Simulation summary

HSE06 hybrid DFT predicts that a germanium vacancy close to the Ge(001)/SiO2 interface (2.0 Å into the Ge from interface 1, at a site bonded to 4 Ge) (remark: one site in one model; a metastable level; not converged with the cell's size; this method missed its lab check) has a defect level (-1/-2) above EV of a-SiO2 of 3.49 eV and an E_CBM(a-SiO2) − ε(-1/-2) of 3.99 eV.